1. amorphous InGaZnO₄ with a surface OH density of 6.9 nm⁻², band of the O-H stretch of OH bonded to Ga and In (2 modes per cell) at the reacting site before the step O-H* + O-AlCl2* → (O)2AlCl* + HCl (earlier: AlCl3 monomer binds at O-H and loses Cl as HCl), cell area 1.2 nm²: rev-vdW-DF2 (remark: not checked against measurements; one small patch, and a learned potential made the glass; other bonds also changed, which the equation doesn't show) infrared band strength per cell for out-of-plane polarisation 34 km/mol
2. hydroxylated α-Al2O3(0001), with 15.3 bridging OH per nm², band of the skeletal bend at CH bonded to two C (the 3rd highest in wavenumber of 4 such; one mode per cell) at the reacting site after the step O-H* + SiPh(OMe)3 → O-SiPh(OMe)2* + MeOH, 1.4 nm² cell: DFT (PBEsol) (remark: not checked against measurements; the product may have lower forms) infrared band strength per cell for out-of-plane polarisation 0.5 km/mol